| Crystal | Case | Functional | Remark | Silicon-chlorine distance in the transition-state geometry, for the bond that forms [Å] | r(Si-N) at the TS, bond broken [Å] | Lower-bound estimate of the imaginary harmonic frequency at the transition state [cm-1] |
|---|---|---|---|---|---|---|
| amorphous Si3N4 with 4.3 F and 4.3 NH per nm² | etch step (*N)SiF3 + Cl(g) → *N• + SiClF3(g) (Cl• breaking the last Si-N back bond, from the Si side; once the site has reacted with 2 HF), Si site, starting bonds (Å): F 1.57, F 1.58, F 1.58, N 1.67, cell 1.16 nm² | r2SCAN+rVV10 | one patch of a glass that a learned potential made; one site of one small amorphous model; the surface is metastable, as it has a lower form | 2.01 | 2.63 | 36 |